Computed values

monoclinic Ba2TiO4
functional: HSE
calculated direct gap Eg^dir: 5.88 eV
density ρ: 5.15 g/cm^3
energy above the convex hull of competing phases: -41 meV atom⁻¹
observed: density 5.3 g/cm³ (pycnometric)